DFT results

With PBEsol + Landauer transport, we obtain for Cl at the Σ3(112)[1-10] symmetric tilt GB in fcc Rh (substitutional at Rh site, 2.83 solute atoms/nm²) (remark: the same calculation in r2SCAN missed its lab check on pure metals' clean boundaries; may not be converged) a specific resistance added to the clean boundary's of 0.109 fΩ m², a specific resistance of 0.494 fΩ m², a mean electron reflection probability of 53.2 % and a Landauer conductance per area of 1.076 ×10¹⁵ S/m².

With ωB97M-V with measured sublimation enthalpies and rev-vdW-DF2's formation energy of the solid, we obtain for the reaction NbCp(CO)4(g) + 11/3 SiH2I2(g) → NbSi2(s) + 5/3 SiI4(g) + 5/3 CH3CCH(g) + 4 CO(g) + 5/2 H2(g) + 2/3 HI(g) (remark: this method missed its lab check) a reaction enthalpy at 298 K of 2.32 eV.

With HSE06-D3//r²SCAN+rVV10, we obtain for HfCp(NMe2)3 adsorbed on a free monolayer of MoS2 (intact molecule, surface coverage 0.72 nm^-2) (remark: not checked against measurements) an adsorption energy (negative if bound) of -1.07 eV.

Calculations on an O atom (bonded to 3 Hf at 2.06 to 2.12 Å; 1.5 Å from the defect's centre; 5.9 Å into the amorphous HfO2 from the interface) at interstitial H (charge +1; 4.7 Å into the amorphous HfO2 from the interface) in a stack of amorphous Al2O3 with an amorphous HfO2 overlayer with r²SCAN ΔSCF on HSE06 geometries (remark: atoms' shifts narrowly missed their lab check; one small model of the interface) yield a core-level O 1s binding-energy shift (relative to the mean line inside the amorphous HfO2 without the defect) of 0.29 eV.

Calculations on a C atom (in CH3Ga; bonded to 3 H and Ga) of reacted GaMe3 (split into CH3Ga (on Co) and 2 × CH3 (on Co)) on clean Co(0001) surface (at a coverage of 1.19/nm²) with r²SCAN ΔSCF on r²SCAN+rVV10 geometries (remark: its lab check passed, but had no case like this; other products may be lower; the hole is probably overscreened in this small cell) yield a core-level C 1s binding energy (from the Fermi level, calibrated to one measured line) of 283.96 eV.

Calculations on Mg in Im-3m (r2SCAN structure) with PBEsol + Boltzmann transport with a constant mean free path (remark: not checked against measurements; the lattice has imaginary phonons at 295 K in one or more functionals) yield a transverse orbital magnetoresistance Δρ/ρ (averaged over three axes, with field times mean free path at 100 T nm) of 1.2 %, a transverse orbital magnetoresistance Δρ/ρ (averaged over three axes, with field times mean free path at 1000 T nm) of 35 %, a longitudinal orbital magnetoresistance Δρ/ρ (averaged over three axes, with field times mean free path at 100 T nm) of 0.82 % and a longitudinal orbital magnetoresistance Δρ/ρ (averaged over three axes, with field times mean free path at 1000 T nm) of 23 %.

With r²SCAN+rVV10, we obtain for the band of the Si-H stretch of SiH2 bonded to C and Ge (2 modes per cell) at the reacting site after the step SiH3CH3(g) → SiH2CH3* + H* (at two bonded surface atoms (bare Ge and bare Ge)) on otherwise H-passivated (110) surface of Ge (computational cell 1.4 nm² in area) (remark: the product may have lower forms) a harmonic wavenumber of the band's lowest mode of 2189 cm-1 and a harmonic wavenumber of the band's highest mode of 2216 cm-1.

Calculations on GaMe3 adsorbed on β-Si3N4(0001) with 6.0 NH2 and 6.0 NH per nm² (intact molecule, surface coverage 0.67 nm^-2) with r²SCAN+rVV10 yield a net Bader charge on the adsorbate of -0.12 e and a vacuum level shift on adsorption of 0.88 eV.

Calculations on the band of the bend of SiH bonded to three Si (8 modes per cell) at the reacting site before the step Si-H* + RuCp2 → Si-Ru(C5H5)* + CpH on H-saturated Si(100)-2×1 (two H per dimer, one on each Si) (computational cell 1.2 nm² in area) with DFT (PBEsol) yield a harmonic wavenumber (intensity-weighted mean) of 581 cm-1.

Calculations on the gas-phase reaction NbF5(AsH3) → NbF5 + AsH3 with a collision-limit estimate on CCSD(T)//PBE0-D3(BJ) (remark: not checked against measurements; at the collision or kT/h limit) yield a log10 of an upper bound on the high-pressure rate constant in s⁻¹ (200 °C) of 13.0.

Calculations on an adlayer of CH3 on Si-terminated CoSi2(111) (1.12 nm² cell) with rev-vdW-DF2 (remark: not checked against measurements; lies above a mixture of thinner and denser layers in rev-vdW-DF2) yield a mean adsorption energy per adsorbate (negative if bound) (3.6 per nm²) of -2.36 eV.

Calculations on a Ga atom (bonded to 4 O at 1.82 to 1.90 Å) in a-InGaZnO4 at a low density of 5.24 g/cm³ (sample 4, generated by quenching, no defect introduced) with LAK on r²SCAN geometries (remark: such values missed their lab check; a learned potential made the glass; the sign means little, as η is near 1) yield a quadrupole coupling C_Q of ⁷¹Ga of -9.3 MHz.

With ωB97M-V/C-PCM//B3LYP-D4, we obtain for H2SO4-assisted hydrolysis of the Si–N bond in the silicon nitride cluster model SiF3-NHSiH3 in aqueous solution (associative mechanism, 3 additional explicit waters, preformed etchant complex at 1 mol/L) (remark: this method missed its lab check) a Gibbs energy of the third intermediate relative to the separated reactants (adduct, 25 °C) of -34.6 kJ/mol, a Gibbs energy of the fourth intermediate relative to the separated reactants (adduct, 25 °C) of -7.2 kJ/mol, a Gibbs energy of the fifth transition state relative to the separated reactants (Si-O breaks and H transfer, 25 °C) of 12.5 kJ/mol, a Gibbs energy of the fifth intermediate relative to the separated reactants (adduct, 25 °C) of -11.3 kJ/mol and a Gibbs energy of the product complex relative to the separated reactants (25 °C) of -40.1 kJ/mol.

Calculations on the gas-phase electron–GaH2(NH2) collision process yielding the GaH(NH2)⁺ fragment ion, a neutral H atom and 2 free electrons with ωB97M-V//ωB97X-D3(BJ) (remark: not checked against measurements) yield a thermochemical threshold energy at 0 K of 10.22 eV.

Calculations on substitutional Mg on the Ru site in amorphous Ru50Ta50 (mean value over the sites sampled) with PBEsol on r²SCAN geometries (remark: the same calculation in r2SCAN missed its lab check; a learned potential made the glass; only 1 site gave a value; sites were chosen for an easy hop of the host's atom) yield an activation energy of the vacancy hop relative to Ru's own (barrier difference less binding) of -0.68 eV.

Calculations on RuLaSi in P4/nmm, #129 (DFT-r2SCAN optimised crystal structure) with r²SCAN + Boltzmann transport with a constant mean free path (remark: this method missed its lab check; a component's sign depends on the scattering that is assumed) yield an ordinary weak-field Hall coefficient at 295 K (negative if electron-like) (field along a) of 0.357 ×10⁻¹⁰ m³/C, an ordinary weak-field Hall coefficient at 295 K (negative if electron-like) (field along c) of 2.62 ×10⁻¹⁰ m³/C and an ordinary weak-field Hall coefficient at 295 K (negative if electron-like) (averaged over directions) of 1.11 ×10⁻¹⁰ m³/C.